First-principles data

Crystal	Symmetry	Case	Method	Remark	Result
CuAl2-type iron distannide	-	Nb-on-Fe substitution, substituted fraction x = 1/8	optB88-vdW	not the ground state; doubtful: it includes the strain energy of another functional's geometry	energy of substitution -0.1 eV
Al3Fe4Ge	P4/mmm	Ga-on-Al substitution (site 2 of 2), substituted fraction x = 1/12	r²SCAN	doubtful: the cell isn't fully relaxed	D(E) averaged from about 0.4 eV below to about 0.4 eV above EF 0.710 states/eV per atom; spin polarization near EF -22.29 %; net spin magnetic moment per cell 16.81 Bohr magnetons; largest atomic spin magnetic moment 2.542 Bohr magnetons
orthorhombic perovskite scandium aluminate	-	Ti-on-Sc substitution, substituted fraction x = 1/8	DD-r2SCANH	doubtful	calculated maximum gap around the Fermi energy 4.300 eV
Al5P2Sb3	I-4m2	neutral vacant Al site (site 2 of 3), relative to the pure elements, supercell of 50 atoms	GGA-PBEsol	-	defect formation energy 2.0 eV
Ni2CoW2Si4	Imm2	-	HSE	-	V/N 14 A^3/atom
NiPd3Se8	C2/m	-	r2SCAN+D3(BJ)	-	D(E) averaged from about 0.4 eV below to about 0.4 eV above EF 0.385 states/eV per atom
PbClI	P3m1	two-dimensional structure, 1 monolayer	r2SCAN+rVV10	-	average distance from each atom to its closest neighbor 3.025 Å; height difference Δz between the highest and lowest atoms 3.370 Å; a-axis lattice constant 4.439 Å
Cu4CaP2	R-3m	-	rVV10	-	D(E) averaged from about 0.4 eV below to about 0.4 eV above EF 0.205 states/eV per atom
SnIn2Pd2RhY3	Amm2	-	GGA-PBEsol	-	V/N 21 A^3/atom
MoIr2	-	(001) film, about 11 Å thick ({0001} on the underlying hexagonal axes), with Rh for the outermost Ir	HSE	-	work function φ 4.7 eV
Ta4SnC2P	-	(11-20) film, about 8 Å thick (on the ordered crystal's own axes), with Ge for the outermost Sn	GGA-PBEsol	-	average distance from each atom to its closest neighbor 2.260 Å; height difference Δz between the highest and lowest atoms 6.861 Å; distance from a substituted site to the nearest host atom in the film 2.803 Å
BiCdSb	P3m1	-	MS-PBEl	doubtful	Fermi velocity averaged over the Fermi surface 8.165 10⁵ m/s
CaPS3	R-3	two-dimensional structure, 1 monolayer	HISS	-	me* 0.57 m_e
ReW2TaSe8	Pmm2	-	HSE06+D3(BJ)	-	spin polarization near EF 18.63 %; largest atomic spin magnetic moment 0.431 Bohr magnetons
SnPd2P	Pnma	-	r²SCAN	-	a-axis lattice constant 13.86 Å; length of lattice vector b 3.721 Å; c-axis length 5.513 Å; ρ 8.473 g/cm³; average distance from each atom to its closest neighbor 2.470 Å; closest atom–atom distance 2.373 Å
Ag2CaS2(10-11)	P-3m1	9.5 Å thick layer	HSE	-	IP 5.2 eV
Sc6PdSi2	P-62m	(10-10) surface, 18.9 Å film	HSE	-	D(E) averaged from about 0.2 eV below to about 0.2 eV above EF 0.875 states/eV per atom
GaInSc2N4	R3m	neutral vacant Ga site, periodic cell with 32 atoms	HSE	doubtful: the moment doesn't fit the electron count, so bands are partly filled on this k-mesh	calculated maximum gap around the Fermi energy 0.560 eV; calculated energy gap between occupied and unoccupied states 0.000 eV; net spin magnetic moment per cell 2.25 Bohr magnetons; largest atomic spin magnetic moment 0.450 Bohr magnetons
wurtz-stannite HgCu2SiS4	-	Be-on-Si substitution, substituted fraction x = 1/4	HSE	doubtful: it includes the strain energy of another functional's geometry	energy of substitution 1.7 eV
Pd4Ti3Sb4	I-42m	-	PET-MAD-S 1.6 (machine-learned potential)	-	V/N 21 A^3/atom
MgLiH3	R-3	Co-on-Li substitution, substituted fraction x = 1/8	MGGAC	-	net spin magnetic moment per cell 2.002 Bohr magnetons; largest atomic spin magnetic moment 1.787 Bohr magnetons
tribarium silicate	P-43m	Sb-on-Si substitution, substituted fraction x = 1/4	GGA-PBEsol	-	energy of substitution 6.6 eV
ZnSnBi2	I-42d	Sc substituting for Sn, 1 in 8	GGA-PBEsol	-	D(E) averaged from about 0.4 eV below to about 0.4 eV above EF 0.230 states/eV per atom
Ca2RhAl3	P63/mmc	(10-10) surface, 9.6 Å film	HSE	-	calculated E_gap 0.0 eV
Y2CF2	-	(11-20) film, about 7 Å thick (on the ordered crystal's own axes), with Lu for the outermost Y	HSEsol	-	calculated E_gap 1.9 eV
V3Mo	Cmcm	(010) surface, 8.4 Å film	r²SCAN	-	average distance from each atom to its closest neighbor 2.478 Å; height difference between the highest and lowest nuclei in the film 6.334 Å; closest atom–atom distance 2.444 Å
Y4CSn2(100)	I4/mmm	7.1 Å thick layer	r²SCAN	-	average distance from each atom to its closest neighbor 2.658 Å; height difference between the highest and lowest nuclei in the film 5.243 Å; closest atom–atom distance 2.375 Å
Ru6WTi5(001)	Immm	19.4 Å thick layer	GGA-PBEsol	-	work function φ 4.6 eV
Cu2SiS3	Cmc21	Sb substituting for Cu, 1 in 12	r²SCAN	-	energy of substitution 3.1 eV
B5PAs2Sb2	Imm2	neutral O in an interstitial position, periodic cell with 50 atoms	LDA	-	calculated maximum gap around the Fermi energy 0.567 eV; calculated energy gap between occupied and unoccupied states 0.567 eV
CuAgF3	Pnma	-	WC	-	largest atomic spin magnetic moment 0.075 Bohr magnetons
Pt5Al	P4/mmm	(110) surface, 5.9 Å film	r2SCAN+SOC	doubtful: it includes the strain energy of another functional's geometry	surface energy σ 1.9 J/m^2